* C13H16N2O3 (P-1): r2SCAN+rVV10 energy separation between the two highest valence bands 0.18 eV
* K2Ni3S4 (Fddd): DFT-r2SCAN elastic shear modulus 12.9 GPa, elastic modulus 34.0 GPa, Poisson's ratio σ 0.32, theoretical density 3.38 g/cm^3, B 26.1 GPa, Ranganathan–Ostoja-Starzewski anisotropy index 1.3
* K4La3ScS8 (R-3m): r2SCAN+rVV10 conduction-band density-of-states effective mass 0.75 m_e, conduction-band effective DOS at room temperature 1.6e+19 cm⁻³, gap to the next-higher conduction band 0.15 eV, mh 1.2 m_e, mh* (DOS) 2.2 m_e, VB effective density of states at room temperature 8.3e+19 cm⁻³
* SrRhGa4 (Pmma): DFT-r2SCAN imaginary part of the dielectric constant due to interband transitions at 3 eV 14, imaginary part of the dielectric constant due to interband transitions at 5 eV 7.7
* C12HNF10 (C2): r2SCAN+rVV10 energy separation between the two highest valence bands 0.58 eV
* Ni4AlGe (Pmc2_1): DFT-r2SCAN Ge quadrupolar coupling magnitude 31.5 MHz, highest nuclear quadrupole resonance frequency of germanium 5.24 MHz
* BaLaB12 (P4/mmm): DFT-r2SCAN unscreened free-carrier plasma energy ħω_p 4.12 eV, minimum Drude plasma frequency over polarization directions 3.64 eV, energy of the lowest plasmon mode 1.43 eV, above-plasmon transparency window width 0.63 eV, solar energy absorption of an opaque layer 60 %, luminous transmittance of a 10 nm thick film 67 %
* RbTlRuBr6 (P312): r2SCAN+rVV10 average volume of rubidium atoms by Bader partitioning 29.1 Å^3, average volume of thallium atoms by Bader partitioning 22.7 Å^3, average volume of ruthenium atoms by Bader partitioning 14.9 Å^3, average volume of bromine atoms by Bader partitioning 37.4 Å^3
* BaGe6N8 (Imm2): DFT-r2SCAN C11 223 GPa, C12 81.4 GPa, C13 60.7 GPa, C22 250 GPa, C23 65.5 GPa, C33 293 GPa
* ZrTaPd14 (P4/mmm): DFT-r2SCAN width of the photon-energy range with hyperbolic dispersion 0.00 eV, average interband ε₂ between 800 and 2500 nm 34
* Cu2V2O7 (Fdd2): DFT-HSE06 calculated minimum vertical gap between the valence and conduction bands 3.50 eV
* LiYbNb2O6F (I-4m2): DFT-r2SCAN abs(m_spin) on Yb (SOC) 0.20 μ_B, net spin moment with SOC 0.19 μB per formula unit